crystal & case & method & remark & result \\
\hline
a-InGaZnO$_4$ & Ga atom (bonded to 4 O; 3.91 Å from the defect) (the lower in coupling of 2 such) at an O vacancy (charge 0; the missing O was bonded to 2 Ga and 1 Zn; nearest metals Ga at 1.6 Å, Ga at 1.6 Å, Zn at 2.0 Å, Zn at 3.8 Å and In at 3.8 Å) & r²SCAN & such values missed their lab check; a learned potential made the glass & quadrupole coupling C_Q of ⁷¹Ga -8.5 MHz; field-gradient asymmetry η 0.53 \\
α-cristobalite-type SiO$_2$(101) with a surface fluorine concentration of 4.9 × 10¹⁸ atoms m⁻² & N atom (bonded to 2 C and Si, and to Si of the surface) of intact adsorbed SiMe3(NMe2), coverage = 0.61/nm2 & PBEsol ΔSCF on r2SCAN+rVV10 geometries & its lab check passed, but had no case like this & core-level N 1s binding energy (from the vacuum level of the adsorbate-free surface, calibrated to one measured line) 405.90 eV \\